| formula | symmetry | method | result |
|---|---|---|---|
| Y$_3$In | No. 71 | r2SCAN | unscreened free-carrier plasma energy ħω_p 3.10 eV; minimum unscreened plasma energy over polarizations 2.92 eV; lowest volume plasmon energy E$_p$ 12.26 eV; percentage of solar radiation absorbed by an opaque slab 45 %; luminous transmittance of a 10 nm thick film 25 %; hyperbolic bandwidth 0.00 eV |
| V5Ni4Pt | P4/mmm | r2SCAN | magnitude of the V spin magnetic moment with spin-orbit coupling 0.71 Bohr magnetons |